amorphous InGaZnO4, Zn atom (bonded to 4 O; 3.36 Å from the defect) at an O vacancy holding two H (charge 0; as two H on metals; the missing O was bonded to 1 In and 2 Ga; nearest metals Ga at 2.0 Å, Ga at 2.0 Å, In at 2.4 Å, Zn at 2.9 Å and Zn at 3.0 Å)
functional: DFT-r2SCAN
remark: such values missed their lab check; a learned potential made the glass
⁶⁷Zn NMR quadrupolar coupling parameter C_Q: 21.5 MHz
asymmetry η<sub>Q</sub> of the quadrupole coupling tensor: 0.74